Simulation summary

Calculations on the fcc Cu(111) / 4 atomic planes of CsCl-type RuAl(110) / fcc Cu(111) junction (listed from the bottom up, matched at 18:8:18 surface cells, strained by up to 1.6%, close-packed rows parallel, the two leads aligned) with LDA + Landauer transport (remark: the same calculation in r2SCAN missed its lab check on sharp joins of pure metals; an idealized interface; its magnetic state is unsure) yield a RA of 1.71 fΩ m², an electron reflection coefficient R (mean) of 65.6 % and a G/A (Landauer) of 0.3845 ×10¹⁵ S/m².

Calculations on the reaction Si-H + HCl → Si-Cl + H2 of one molecule with one Si-H bond in amorphous SiCN:H dielectric whose H atomic fraction is 39% (represented by Si36N22C28H54) (at one 1.5 Å bond picked for a low transition state, with the attacked Si bonded to 1 H, 2 N and 1 C, and the leaving H to 1 Si, before the molecule comes) with r²SCAN+rVV10 (remark: the glass is a bond-switching model) yield an atoms-in-molecules (AIM) charge on the Si undergoing attack of 2.93 e and a net atomic charge of the leaving H from Bader analysis of -0.70 e.

With ωB97M-V//ωB97X-D3(BJ), we obtain for the gas-phase addition WOF4 + SiH2Cl2 → W(SiH2ClO)ClF4 (remark: not checked against measurements) an enthalpy of reaction at 298 K of -28.8 kJ mol⁻¹, a Gibbs free energy change for the reaction at 100 °C and 1 bar of 29.7 kJ mol⁻¹, a Gibbs free energy change for the reaction at 200 °C and 1 bar of 46.4 kJ mol⁻¹, a Gibbs free energy change for the reaction at 300 °C and 1 bar of 63.0 kJ mol⁻¹ and a Gibbs free energy change for the reaction at 400 °C and 1 bar of 79.6 kJ mol⁻¹.

Calculations on the pre-reaction complex of the gas-phase insertion MoF5 + SiCl2 → Mo(SiCl2F)F4 (doublet) with ωB97X-D3(BJ) yield a molar entropy at 298 K and 1 bar referenced to the isolated reactants of -173.5 J/(mol K), a Mo–Cl bond length (additional bond between the reactants) of 2.41 angstrom, a Mo–Cl Mayer BO (additional inter-reactant bond) of 0.77, a Hirshfeld fragment charge (first reactant) of 0.01 e and a total spin population on the atoms of the first reactant of 0.95.

With PBE0-D3(BJ), we obtain for the gas-phase reaction ZnEt2(NH2Me) → ZnEt2 + MeNH2 (remark: not checked against measurements) a bond dissociation enthalpy, ΔH_298 of 39.9 kJ mol⁻¹ and a ΔS of reaction at T = 298 K and p = 1 bar of 162 J/(mol K).

With r2SCAN meta-GGA, we obtain for Gd/Nb-codoped HfO2 in the antipolar Pbca phase, 6.25 cation% Gd and 6.25 cation% Nb (stress-free, one quasi-random Hf28Gd2Nb2O64 cell) (remark: not checked against measurements) an energy above the polar orthorhombic phase (Pca2_1) of -13.9 meV per formula unit.

Calculations on an O atom (bonded to 2 In and 2 Zn; 2.55 Å from the defect) at an O vacancy holding one H (charge -1; as H on metal; the missing O was bonded to 3 In and 1 Zn; nearest metals Zn at 1.9 Å, In at 2.2 Å, In at 2.6 Å, In at 3.1 Å and Zn at 3.7 Å) in amorphous multicomponent oxide with In, Ga and Zn cations in a mole ratio of 1:1:2 with HSE06 on r²SCAN geometries (remark: such values missed their lab check; a learned potential made the glass; metals trap two of the electrons, and in HSE06 such forms are almost never as stable as charge +1; includes a lasting rearrangement of the glass) yield a ¹⁷O QCC (C_Q) of 1.92 MHz.

Calculations on an O atom (bonded to 4 In; 2.99 Å from the defect) at an O vacancy (charge 0; the missing O was bonded to 3 In; nearest metals In at 1.7 Å, In at 2.0 Å, In at 2.6 Å, In at 3.8 Å and In at 3.8 Å) in In2O3 in the amorphous state with r2SCAN meta-GGA (remark: not checked against measurements; a learned potential made the glass; it may ionize in a larger cell; with the core hole its sign may differ) yield an O 1s BE shift (initial state only) vs. mean O BE of the defect-free film of 0.70 eV and an O 1s binding energy shift without final-state effects, relative to the same atom in the absence of the defect of 0.04 eV.

With r²SCAN+rVV10, we obtain for tricarbonyl(trimethylenemethane)ruthenium adsorbed on a full inhibitor layer of butylphosphonic acid (bound by BuPO3H2 → PC4H10O3* + ½ H2; 5.4 per nm²), less one molecule per cell, on Cu(111) (clean surface) (1.48 nm² cell) (remark: the reference layer relaxed to a lower form) a closest approach of the molecule's O to any inhibitor H atom of 2.48 angstrom, a height of the precursor's Ru relative to the undisturbed layer's topmost non-H atom of 2.1 angstrom and a net molecular charge in the adsorbed state (Bader partitioning) of -0.01 e.

With HSE06 on r²SCAN+rVV10 geometries, we obtain for polar orthorhombic HfO2 (space group Pca2_1) with 6.25% of the cations replaced by Ca and 6.25% by Mo (stress-free, one quasi-random Hf28Ca2Mo2O64 cell, uniform polarization reversal with oxygen crossing the cation planes, through Pbcm) a calculated VBM–CBM gap (at the transition state) of 3.10 eV.

Calculations on a Cl atom (in ClTi; bonded to Ti, and to Mo of the surface) of the adsorbed product of the step TiCl2* → TiCl* + Cl* (earlier: TiCl4 dissociates at its bond to Cl, then the fragment gives Cl to the face) on bare Mo(110) (coverage 0.89 per nm²) with PBEsol ΔSCF on r²SCAN+rVV10 geometries (remark: not checked against measurements; the product may have lower forms) yield a Cl 2p3/2 binding energy plus the adsorbate-free surface's work function minus the 2p3/2 binding energy of Cl bonded to Ti in gaseous TiCl4 of -2.35 eV.

With ωB97M-V without VV10//ωB97X-D3(BJ), we obtain for gaseous AlI2 (name: aluminium diiodide) a dipole moment of 1.27 D.